[ωB97X-D3(BJ)] gaseous CoCl2(thf), name: dichloro(tetrahydrofuran)cobalt: centre-to-ligand Co–Cl distance = 2.159 Å, internuclear separation R(Co–O) = 2.022 Å, angle between two Co–Cl bonds = 152 °, narrowest Cl–Co–O angle = 103 °, ∠(Cl–Co–O)_max = 105 °